In2PtIrMg4 [P-6m2]
functional: PBEsol
lowest optical phonon frequency at Γ (imaginary shown as negative): 53.91 1/cm

VMo6Cr [Cmmm]
functional: PBEsol
lowest optical phonon frequency at Γ (imaginary shown as negative): 165.0 1/cm

Cr2Mn4Al3 [P-3m1]
functional: PET-OMat-S (machine-learned potential)
lowest optical phonon frequency at Γ (imaginary shown as negative): 146.9 1/cm

SnZr4S10 [C2/m]
functional: PET-OMAD-S+D3(BJ) (machine-learned potential)
lowest optical phonon frequency at Γ (imaginary shown as negative): 46.87 1/cm

YZn2Al [Cmcm]
functional: PET-OMAD-S (machine-learned potential)
lowest optical phonon frequency at Γ (imaginary shown as negative): 81.47 1/cm

Bi2Ba [C2/m]
functional: MACE-MPA-0 (machine-learned potential)
lowest optical phonon frequency at Γ (imaginary shown as negative): 27.07 1/cm

ZnAuNi2 [P4/mmm]
functional: PET-OMat-S (machine-learned potential)
lowest optical phonon frequency at Γ (imaginary shown as negative): 102.4 1/cm

SnZnSeTe [Amm2]
functional: rVV10
lowest optical phonon frequency at Γ (imaginary shown as negative): -89.95 1/cm

WTa2TiS8 [P2/m]
functional: rVV10
lowest optical phonon frequency at Γ (imaginary shown as negative): 28.24 1/cm

PdHf2P [Cmcm]
functional: SevenNet-l3i5 (machine-learned potential)
lowest optical phonon frequency at Γ (imaginary shown as negative): -35.45 1/cm

Zr2RuPt3Si4 [P-4m2]
functional: PET-OMAD-S (machine-learned potential)
lowest optical phonon frequency at Γ (imaginary shown as negative): 66.29 1/cm

Fe5Pt3 [C2/m]
functional: SevenNet-0 (machine-learned potential)
lowest optical phonon frequency at Γ (imaginary shown as negative): -48.54 1/cm

Al7P2N3Sb2 [Cm]
functional: PET-MAD-S 1.6 (machine-learned potential)
lowest optical phonon frequency at Γ (imaginary shown as negative): 65.42 1/cm

Ba3TaO6 [C2/m]
functional: MACE-MPA-0 (machine-learned potential)
lowest optical phonon frequency at Γ (imaginary shown as negative): -58.30 1/cm

Ti4InN2S [P-6m2]
functional: HSE06
lowest optical phonon frequency at Γ (imaginary shown as negative): 81.86 1/cm

Co2BiSbO8 [Immm]
functional: MACE-MPA-0 (machine-learned potential)
lowest optical phonon frequency at Γ (imaginary shown as negative): 52.47 1/cm